Calculated properties

BeAu2SnS4 [I-4] | AK13 (remark: doubtful) | mean electronic dielectric constant ε∞ 8.346 | n∞ (orientational average) 2.889
BaSr4N2O2 [C2/m] | PBEsol (remark: doubtful) | mean electronic dielectric constant ε∞ 6.366 | n∞ (orientational average) 2.523
AuCsCl6 [R-3] | PBEsol (remark: doubtful) | mean electronic dielectric constant ε∞ 4.524 | n∞ (orientational average) 2.127
CsBrF2 [Pnnm], under an applied pressure of 6 GPa | r2SCAN+D4 | mean electronic dielectric constant ε∞ 2.830 | n∞ (orientational average) 1.682
PdSrF6 [Fm-3m] | EV93 | mean electronic dielectric constant ε∞ 2.223 | n∞ (orientational average) 1.491 | signed birefringence (nε − nω) 0.000
LaSeO3F [P-1], -4.5% uniaxial strain along [001], other dimensions held | r2SCAN+D4 | mean electronic dielectric constant ε∞ 2.845 | n∞ (orientational average) 1.687
RhYLiP [F-43m] | PBEsol (remark: doubtful) | mean electronic dielectric constant ε∞ 18.89 | n∞ (orientational average) 4.346
GaInMg4Sb2N8 [Pm] | r2SCAN+D3(BJ)-ATM | mean electronic dielectric constant ε∞ 5.318 | n∞ (orientational average) 2.306
Cd3BeSe2Te2 [Fmm2] | r2SCAN+D3(BJ)-ATM | mean electronic dielectric constant ε∞ 6.992 | n∞ (orientational average) 2.644
RhHfAs [F-43m], fixed TiRhAs cell | PBEsol (remark: doubtful) | mean electronic dielectric constant ε∞ 15.77 | n∞ (orientational average) 3.970
Sr3BaCl4I4 [I4mm], fixed BaSr3Cl4Br4 cell | SG4 | mean electronic dielectric constant ε∞ 3.863 | n∞ (orientational average) 1.966 | signed birefringence (nε − nω) -0.077
AgSr2LiO4 [P4/mmm] | PBEsol (remark: doubtful) | mean electronic dielectric constant ε∞ 4.826 | isotropic average of the lattice thermal conductivity tensor at 300 K 5.216 W/(m K) | lattice thermal conductivity perpendicular to the c axis at 300 K 5.008 W/(m K) | c-axis κ_lat at 300 K 5.633 W/(m K) | average κL at 300 K (isotopically pure) 5.266 W/(m K) | n∞ (orientational average) 2.197
SrO (strontium oxide) [F-43m], fixed BaO cell | LDA | mean electronic dielectric constant ε∞ 3.382 | n∞ (orientational average) 1.839 | signed birefringence (nε − nω) 0.000; vs measured: unstrained SrO (Fm-3m): refractive index = 1.87 (average index); unstrained SrO (NaCl type, Fm-3m): electronic permittivity = 3.31
MgSr5S6 [C2/m] | r2SCAN | mean electronic dielectric constant ε∞ 4.428 | n∞ (orientational average) 2.104
TiAg2MgSe4 [I-4] | LDA | mean electronic dielectric constant ε∞ 9.020 | n∞ (orientational average) 3.003
Cd2PbS3 [Imm2] | N12 | mean electronic dielectric constant ε∞ 5.980 | n∞ (orientational average) 2.445
GaPO2S2 [P1] | EV93 | mean electronic dielectric constant ε∞ 3.570 | n∞ (orientational average) 1.889
PtPd2Cs2Se4 [Fmmm], +1.5% (010) biaxial strain, out-of-plane dimension fixed | PBEsol (remark: doubtful) | mean electronic dielectric constant ε∞ 7.092 | n∞ (orientational average) 2.663
Ga4InP5 [R3m], uniaxially strained by -1% along [0001] | PBEsol (remark: doubtful) | mean electronic dielectric constant ε∞ 10.83 | n∞ (orientational average) 3.291
ScRbC2S5O [P1] | PBEsol | mean electronic dielectric constant ε∞ 5.406 | n∞ (orientational average) 2.325
Sc2Se3 (scandium(III) selenide) [C2/m] | PBEsol (remark: doubtful) | mean electronic dielectric constant ε∞ 10.59 | isotropic average of the lattice thermal conductivity tensor at 300 K 4.473 W/(m K) | average κL at 300 K (isotopically pure) 4.547 W/(m K) | n∞ (orientational average) 3.254
Be4Te3Se [Amm2] | PBEsol | mean electronic dielectric constant ε∞ 6.912 | n∞ (orientational average) 2.629
K4IBrCl2F4 [Amm2], -1.5% equibiaxial strain in (001) | GAM | mean electronic dielectric constant ε∞ 2.586 | n∞ (orientational average) 1.608
Sn3CdZnO8 [Cm] | r2SCAN | mean electronic dielectric constant ε∞ 3.950 | n∞ (orientational average) 1.987